Simulation summary

We ran r²SCAN, harmonic on cementite-type Pd$_{3}$P and found that its lowest Γ-point optical phonon frequency (r2SCAN, negative if imaginary) is -9 1/cm, its max. phonon frequency at q = 0 (r2SCAN, without NAC) is 407 1/cm, its minimum r2SCAN phonon frequency at cell-doubling zone-boundary points (negative if imaginary) is 28 1/cm, its r2SCAN most negative phonon frequency (0 if no imaginary modes) is -9 1/cm and its r²SCAN maximum phonon frequency ω$_{max}$ is 407 1/cm.
We ran r²SCANh on Na2Te2O7 (Imma) and found that its total (electronic + ionic) dielectric constant is 11.3.
We ran DFT (r2SCAN) on CuCd2GaTe4 (I-4) and found that its electronic dielectric permittivity ε$_{el}$ (r2SCAN meta-GGA) is 9.50.
We ran HSEsol on SnCdTeO$_{6}$ (P312) and found that its calculated min. direct gap is 3.86 eV, its calculated SOC-corrected band gap is 3.35 eV, its crystal density is 6.67 g/cm³ and its ΔE vs. competing phases is 30 meV atom⁻¹.
We ran HSE06 with independent particles on Ga$_{2}$GeTe (I$\bar{4}$2d) and found that its independent-particle optical dielectric constant from the HSE06 band structure is 11.41 and its absorption coefficient α at λ = 248 nm from the HSE06 band structure is 152.84 per μm.
We ran DFT (r2SCAN) on the (100) surface of Tl$_{8}$Au (I4/mmm) and found that its surface energy σ is 0.28 J m⁻².
When GaInAg$_{2}$O$_{4}$ (P$\bar{3}$m1) is calculated with r²SCANh, the calculated min. direct gap is 2.58 eV, the calculated SOC-corrected band gap is 1.62 eV, the crystal density is 7.28 g/cm³ and the ΔE vs. competing phases is 50 meV atom⁻¹.
We ran r²SCAN+rVV10 on Zn$_{2}$PdMg (Fm$\bar{3}$m) and found that its net magnetization is 0.00 μB/atom.
When ReSc$_{6}$O$_{12}$ (R$\bar{3}$) is calculated with DFT (r2SCAN) (remark: the magnetic order is undecided), the largest site-resolved magnetic moment is 0.45 μ_B, the μ_0M_s is 0.05 T and the energy of the lowest non-ferromagnetic order relative to the ferromagnetic state is 0.0 meV per magnetic atom.
When Fe6CoAl (P4/mmm) is calculated with DFT (r2SCAN), the largest site-resolved magnetic moment is 2.81 μ_B, the μ_0M_s is 2.15 T, the unsigned degree of spin polarisation at E$_{F}$ is 22 % and the energy of the lowest non-ferromagnetic order relative to the ferromagnetic state is 202 meV per magnetic atom.
We ran AMSET without the carriers' screening of phonons (r²SCAN's bands fitted to HSE06's, with spin-orbit coupling) on Cd$_{2}$SiS$_{4}$ (I$\bar{4}$) (temperature: 600, bands: hse06, carriers: electrons, doping: 19) and found that its electron mobility at 600 K (AMSET) is 35 cm2/V·s, its AMSET electron mobility along the second-best axis at 600 K is 37 cm2/V·s, its polar optical phonon (POP) fraction of intrinsic electron scattering at 600 K is 95 %, its electron POP scattering rate at 600 K (undoped crystal) is 160.8 per ps, its μ$_{n}$ from AMSET at 600 K and 10¹⁹ electrons/cm³ is 30 cm2/V·s and its electrical conductivity at an electron concentration of 10¹⁹ cm⁻³ and 600 K (AMSET) is 48 S/cm.
We ran DFT (r2SCAN) on the (010) surface of AgSnF6 (P-1) and found that its ionization potential is 9.39 eV.
When HgCsI$_{3}$ (Pmma) is calculated with G₀W₀@r²SCAN (with r²SCAN's spin-orbit coupling added), the calculated spin-orbit-corrected G0W0 minimum direct gap is 2.99 eV and the calculated difference between the direct and fundamental band gaps (G0W0+SOC) is 0.00 eV.
We ran Boltzmann equation in r²SCAN on SnHfO$_{4}$ (Cmmm) and found that its r2SCAN BTE coherent share of κ$_{lat}$ at 300 K is 1.01 %, its lattice thermal conductivity anisotropy ratio κ$_{max}$/κ$_{min}$ at 300 K (BTE, r2SCAN) is 1.84, its minimum over directions of the lattice thermal conductivity κ$_{l}$ at 300 K from r2SCAN Boltzmann transport is 25.41 W/mK, its average phonon broadening relative to mode frequency at 300 K from the BTE with the r2SCAN functional is 1.04 %, its average κ$_{L}$ at 300 K (BTE, r2SCAN) is 33.13 W/mK and its average lattice thermal conductivity at 300 K for a grain size of 20 nm (r2SCAN) is 9.63 W/mK.
We ran Ziman's formula (on r²SCAN's electron-phonon coupling, with PBEsol's spin-orbit correction) on InNbHfC (P$\bar{6}$m2) (spin-orbit: if heavy) and found that its (1/ρ)(dρ/dT) of the phonon-limited resistivity at 300 K in r2SCAN with any SOC correction is 0.385 % per K.
We ran DFT (r2SCAN) on CrIn$_{3}$F$_{6}$ (R$\bar{3}$) (remark: the magnetic order is undecided) and found that its net magnetization is 0.30 μB/atom.
We ran r²SCAN+rVV10 on the (001) surface of Zn$_{2}$TeS (I$\bar{4}$2d) and found that its surface energy σ is 0.67 J m⁻².
When Sb$_{8}$Se$_{3}$ (R$\bar{3}$m) (gap: HSE06, wavelength: 248, period: 100, width: 30, height: 150) is calculated with Meep, on r²SCAN, the polarization extinction ratio (PER) of the wire grid at 248 nm is 17.1 dB and the wire-grid transmittance T at λ = 248 nm is 46 %.
When Bi$_{3}$SnPt$_{2}$ (R$\bar{3}$) is calculated with r²SCAN+rVV10, the spectral width of the hyperbolic region is 0.00 eV, the C* is 1, the lightness L* is 84.4, the CIE a* is 0.00, the b* color value (+ yellow, − blue) is 1 and the smallest principal value of ħω_p is 2.80 eV.
When MnZnF$_{6}$ (R$\bar{3}$) (temperature: 300) is calculated with hybrid DFT (HSE06) (remark: without scattering by spins), the lattice contribution to the thermal conductivity at 300 K, maximum over all directions (Boltzmann transport, HSE06) is 4.10 W/mK, the mean lattice contribution to the thermal conductivity at 300 K with all elements monoisotopic (Boltzmann equation, HSE06) is 3.44 W/mK, the a-axis lattice thermal conductivity at 300 K (BTE, HSE06) is 3.10 W/mK, the HSE06 phonon thermal conductivity in the b direction at 300 K from Boltzmann transport theory is 3.10 W/mK and the component of the lattice thermal conductivity tensor along c at 300 K (DFT-HSE06, BTE) is 4.10 W/mK.
When MgCa$_{3}$Se$_{4}$ (Pm$\bar{3}$m) is calculated with r²SCAN+rVV10, the modulus of rigidity (G) is 38 GPa and the Young's modulus of elasticity is 94 GPa.
We ran strained cells' stresses (r²SCAN+rVV10) on TlKBr$_{4}$ (Pnna) and found that its longitudinal (P-wave) modulus fed into AMSET is 22 GPa.
When SrIr3B2 (P6/mmm) is calculated with DFT (r2SCAN), the modulus of rigidity (G) is 138 GPa and the Young's modulus of elasticity is 347 GPa.
When SnGe3Te4 (R3m) is calculated with r²SCAN+rVV10, the net magnetization is 0.00 μB/atom.